Simulation summary

Formula  Symmetry  Case  Method  Remark  Result
initially clean InP(110) after adsorption of 2.7 Cl atoms per nm²  -  removal of one surface atom as InCl(g), 1.47 nm² cell  RPBE//r²SCAN+rVV10  not checked against measurements; a rebuilt layer, which a real surface needn't reach; an upper bound  minimum removal energy over the sites sampled, any ligands coming from the surface 1.44 eV
(0001)-oriented hexagonal La₂O₃ with a hydroxylated surface carrying 10.0 OH sites per nm²  -  surface O atom (bonded to H and 2 La, and to Ti of the adsorbate; 0.1 Å above the adsorbate-free surface's top heavy atom) beside the adsorbed product of the step O-Ti(NMe2)3* + H2O → O-Ti(NMe2)2(OH)* + HNMe2 (earlier: Ti(NMe2)4 binds at O-H and loses NMe2 as HNMe2), coverage 0.83 per nm²  HSE06 ΔSCF on r²SCAN+rVV10 geometries  its lab check passed, but had no case like this; one of several forms of this termination; the surface is metastable, as it has a lower form; the substrate's O line converged slowly; the product may have lower forms; a little less sure, as it converged slowly  E_B(O 1s) − E_B(substrate O 1s) 2.68 eV
VN  P-6m2  Mn migration by the vacancy mechanism, on V's site, paired with a vacancy of V  optB86b-vdW on r²SCAN geometries  the same calculation in r2SCAN missed its lab check  extrinsic diffusion activation energy (fixed vacancy concentration) 2.42 eV
monoclinic HfO2  P21/c  S on O's site next to Sc on Hf's site, charge 0, spin 1/2, on the O site with 3 Hf at a mean 2.08 Å, about C1 symmetry, nucleus: O with 4 Hf at 2.15 to 2.26 Å, 2.84 Å from the atom with the most spin  HSE06 hybrid DFT  this charge is never the stable one  N_p↑ − N_p↓ in the atom's PAW sphere 0.034 electrons
amorphous Ga-Zn oxide (Ga:Zn = 5:1)  -  Ga atom (with a share of the trapped electrons; neighbours O at 1.86, 1.90 and 1.94 Å; nearest metal Ga at 2.48 Å; 3.92 Å from the defect) at interstitial H (charge -1; as a hydroxyl; nearest metals Ga at 2.4 Å, Ga at 2.5 Å, Ga at 2.5 Å, Ga at 2.7 Å and Ga at 2.9 Å)  r2SCAN meta-GGA  not checked against measurements; a learned potential made the glass; metals trap two of the electrons; includes a lasting rearrangement of the glass; without the cell's charged background, about 0.2 eV higher per unit of positive charge; with the core hole its sign may differ  initial-state Ga 1s core-level binding energy shift relative to the Ga average in the defect-free film 0.14 eV; initial-state chemical shift of the Ga 1s XPS binding energy from the same atom's defect-free value 0.29 eV
amorphous SiO₂ with 4.1 OH/nm²  -  band of the Si-O stretch of OH bonded to Si (the 3rd highest in wavenumber of 3 such; one mode per cell) at the reacting site before the step O-H* + O-SiMe2(NMe2)* → (O)2SiMe2* + HNMe2 (earlier: SiMe2(NMe2)2 binds at O-H and loses NMe2 as HNMe2), 1.5 nm² cell  r²SCAN+rVV10  such values missed their lab check in r2SCAN+rVV10; one small patch, and a learned potential made the glass  harmonic frequency ω 935 cm-1; harmonic frequency ω of the deuterated analog (D for H) 927 cm-1
RhAl  Pm3̄m, no. 221  argon hopping between interstitial positions, under 1 bar of Ar, as if the solution stayed dilute and no compound formed  PBEsol + harmonic transition-state theory on rescaled r²SCAN geometries and vibrations  not checked against measurements; the small cell strains the interstitial, raising its energy; the small cell strains the saddle, raising its energy; a lower path may have been missed  log₁₀[Φ/(atoms m⁻¹ s⁻¹)] at 100 °C -157.7; log₁₀[Φ/(atoms m⁻¹ s⁻¹)] at 400 °C -80.6; log₁₀[Φ/(atoms m⁻¹ s⁻¹)] at 800 °C -44.8
Sb_i in a-Si:H ([H] = 10 at.%)  -  charge +1, mean over cells  PBEsol on r²SCAN geometries  not checked against measurements; a learned potential made the glass; charge or spin leaves the guest in some cells; a saddle is unconfirmed; a lower path may be missing; the glass settles at the lowest site, which raises the barrier  migration barrier over 10 Å from the lowest-energy site 2.56 eV
ruthenium solute at the Σ7 CSL symmetric tilt boundary (321)[1̄11] in fcc rhodium  -  substituting on the most compressed Rh site, one solute atom per 0.81 nm²  r2SCAN meta-GGA  this method missed its lab check  dopant or impurity segregation energy, bulk Rh substitutional site as zero (negative if trapped) -0.05 eV
tetragonal (P42/nmc) ZrO2 with Sc on 6.25% of the cation sites and Cl on 3.12% of the anion sites  -  stress-free, one quasi-random Zr30Sc2O62Cl2 cell  HSE06 on r²SCAN+rVV10 geometries  not checked against measurements; the tetragonal cell is distorted, and is tetragonal only on average  highest occupied energy level vs. that of the polar Pca2_1 polymorph, aligned on the anions 0.35 eV; conduction band minimum relative to that of the polar Pca21 phase (aligned at the anions) 0.15 eV
amorphous In-Ga-Zn oxide (In:Ga:Zn = 3:2:1)  -  O atom (bonded to 3 In and 1 Zn; to 3 In and 2 Zn without the defect; 1.50 Å from the defect) at an O vacancy (charge +2; the missing O was bonded to 2 In, 1 Ga and 1 Zn; nearest metals Ga at 2.0 Å, In at 2.1 Å, Zn at 2.2 Å, In at 2.2 Å and In at 3.4 Å)  HSE06 on r²SCAN geometries  such values missed their lab check; a learned potential made the glass; the sign means little, as η is near 1  NQCC C_Q for ¹⁷O -2.91 MHz
AlAs  -  complex of a carbon-for-arsenic substitution and a missing arsenic atom, charge +2, Cs symmetry  RPBE at r²SCAN's lattice  the structure may be metastable in r2SCAN  average C–Al bond length (3 bonds of the defect C, 64-site supercell, single k-point) 1.996 Å
clean AlN(101̄0)  -  C atom (bonded to H and 2 C, and to Al of the surface; one of 2 alike) of adsorbed HfCp(NMe2)3 (with a ligand detached from its metal), coverage 0.59 per nm²  r²SCAN+rVV10  partly dissociated, with a bond stretched by over 18%; at best metastable, as a reacted form is lower  r(C-H) 1.10 Å; shortest C–C bond length 1.41 Å; largest bond length d(C–C) 1.47 Å; adsorbate–surface C–Al bond length 2.21 Å; Δz above the uppermost heavy atom of the adsorbate-free surface 1.9 Å
CuAu-I ordered InGaAs₂  -  iron-for-gallium substitution, net spin 5 μB at charge 0 and 4 μB at charge -1  DD-r²SCAN  such values missed their lab check  vertical emission energy for recombination of a conduction band electron with the defect in charge state 0 0.12 eV; optical ionization energy (vertical) for electron detrapping from charge -1 0.28 eV; vertical emission energy for radiative hole capture at charge state -1 0.37 eV; vertical photoionization energy for hole emission from charge state 0 0.53 eV
reaction Co(Me-amd)2(g) + 1/2 CH3OH(g) → Co(s) + 4 HCN(g) + 1/2 CO(g) + 4 CH4(g)  -  Me-amd: N,N'-dimethylacetamidinate  ωB97M(2) with measured sublimation enthalpies  the same calculation in ωB97M-V missed its lab check  enthalpy change of the reaction at 298 K 1.46 eV
H-covered diamond(111)  -  neutral N atom on C's site, 0.88 nm² cell  r²SCAN+rVV10  a carrier lies partly on the slab's underside; includes a rearrangement of the surface; its k-points omit Γ, so the gap may be too wide  theoretical E_g,slab with N in the second atomic layer, surface states included 1.38 eV; theoretical gap of the thin slab with its surface states (with N in the third atomic layer) 1.65 eV
amorphous multicomponent oxide with In, Ga and Zn cations in a mole ratio of 2:1:3  -  O atom (neighbours Ga at 1.87 Å (which has 4 O), Ga at 1.92 Å (4 O), Zn at 2.00 Å (4 O); 1.8 Å from the defect) at an O vacancy (charge +2; the missing O was bonded to 1 In, 1 Ga and 2 Zn; nearest metals Zn at 2.2 Å, Ga at 2.3 Å, Zn at 2.4 Å, In at 2.6 Å and Zn at 3.4 Å), 1 eV broadening, energy scale calibrated to ZnO's measured peak  LAK with a full core hole on r²SCAN geometries  not checked against measurements; a learned potential made the glass  absolute height of the 1st of 2 peaks in the oxygen K-edge absorption spectrum 1.12 Mb; O K-edge absorption cross section at the 2nd of 2 peaks 0.65 Mb
amorphous multicomponent oxide with In, Ga and Zn cations in a mole ratio of 2:1:2  -  O atom (bonded to 1 In, 1 Ga and 2 Zn; 3.73 Å from the defect) (the lower in coupling of 2 such) at an O vacancy (charge +2; the missing O was bonded to 2 In and 1 Zn; nearest metals In at 1.7 Å, In at 2.4 Å, Zn at 2.8 Å, Ga at 3.1 Å and Zn at 3.5 Å)  LAK on r²SCAN geometries  such values missed their lab check; a learned potential made the glass  NQCC C_Q for ¹⁷O -1.69 MHz
Ta2Si  I4/mcm  free-standing 1.6 nm thick (110) film, 15 atomic layers, both faces Ta-terminated and cut 0.75 Å above the next Si layer, 300 K, current along [001]  r2SCAN meta-GGA  not checked against measurements  ballistic electrical conductance per unit width with a rigid -0.2 eV shift of the Fermi level 11.6 G₀/nm; ballistic electrical conductance per unit width with a rigid -0.1 eV shift of the Fermi level 13.2 G₀/nm; ballistic electrical conductance per unit width with a rigid +0.1 eV shift of the Fermi level 11.1 G₀/nm; ballistic electrical conductance per unit width with a rigid +0.2 eV shift of the Fermi level 9.97 G₀/nm
amorphous multicomponent oxide with In, Ga and Zn cations in a mole ratio of 4:2:3  -  O atom (bonded to 1 In, 1 Ga and 1 Zn; 3.02 Å from the defect) at interstitial H (charge -1; as H on metal; nearest metals Zn at 1.6 Å, In at 2.0 Å, Zn at 2.7 Å, Zn at 2.8 Å and Zn at 3.1 Å)  LAK on r²SCAN geometries  such values missed their lab check; a learned potential made the glass; usually not the lowest form at this charge; includes a lasting rearrangement of the glass  NQCC C_Q for ¹⁷O 4.89 MHz
non-crystalline In-Ga oxide of metal composition In:Ga = 1:2  -  O atom (bonded to 1 In and 2 Ga; 3.20 Å from the defect) at interstitial H (charge -1; as a hydroxyl; nearest metals Ga at 2.4 Å, In at 2.6 Å, Ga at 2.7 Å, Ga at 2.8 Å and Ga at 3.1 Å)  r2SCAN meta-GGA  such values missed their lab check; a learned potential made the glass; metals trap two of the electrons, and in HSE06 such forms are almost never as stable as charge +1; includes a lasting rearrangement of the glass  NQCC C_Q for ¹⁷O 6.39 MHz; electric field gradient asymmetry parameter 0.27
wurtzite GaN  P63mc  Mn on Ga's site next to Zn on Ga's site, charge +1, spin 1, about Cs symmetry, nucleus: Zn with 4 N at 1.99 to 2.18 Å, part of the defect, 3.24 Å from the atom with the most spin  DD-PBE0 on HSE06 geometries  -  ⁶⁷Zn quadrupolar coupling constant C_Q 30.9 MHz; net unpaired spin inside the atomic Voronoi polyhedron 0.005 electrons
GaN (P63mc) at a doping level of 2.7×10²¹ cm⁻³ (6.25% substitution of Ga by Al)  -  periodic array of neutral dopants, at the undoped r2SCAN lattice, no spin-orbit coupling  LAK on r²SCAN geometries  not checked against measurements  change in VBM energy due to doping, with the host atom cores as reference -0.041 eV; valence-band-edge spectral weight after doping 97 %; percentage contribution of aluminum to the valence band maximum (VBM) 0.4 %; conduction-band shift ΔE_c relative to the undoped crystal, aligned at the host cores 0.056 eV; CBM spectral weight 100 %; Al contribution to the conduction band minimum 1.1 %
the aqueous cleavage of the Ge-Ge bond of GeH2(OH)-GeH3 (a cluster model of germanium) by water (helped by NH3)  -  3 further explicit waters, etchant at 1 mol/L, associative path  ωB97M-V/C-PCM//B3LYP-D4  this method missed its lab check; ωB97M-V's barriers for Ge and SiGe are far above those from measured etch rates  Gibbs energy of activation at 25 °C taken as the largest increase from the reactants or any preceding minimum 114.6 kJ/mol; base-10 logarithm of the per-bond Eyring rate in s⁻¹ at 25 °C and an etchant concentration of 1 mol L⁻¹ -7.3